Computed values

- alpha-arsenic(III) selenide, nickel interstitial: HSE nearest-neighbour Ni–Se distance, charge state +2 2.53 angstrom, nearest-neighbour Ni–Se distance, charge state +1 2.48 angstrom, nearest-neighbour Ni–As distance, charge state 0 2.29 angstrom, nearest-neighbour Ni–As distance, charge state -2 2.22 angstrom